With DFT-HSE06, we obtain for monoclinic SiAs (20-1) (terminated by As over 2 As, from the bulk band edges) an ionization potential of 5.2 eV. With DFT-r2SCAN, we obtain for the (001) surface of yttrium hafnium oxide (Y4Hf3O12) (#2) (terminated by 2 O over Hf, from the bulk band edges) an ionization potential of 7.1 eV. With DFT-HSE06, we obtain for the (11-20) surface of CaTiTeO6 (P312) (ending in 2 O over O, from the bulk band edges) an ionization potential of 8.8 eV. Calculations on the (001) surface of Tm(SeO3)Cl (Pnma) (ending in Cl over O, from the bulk band edges) with DFT-HSE06 (remark: 4f levels left out) yield an ionization potential of 8.5 eV.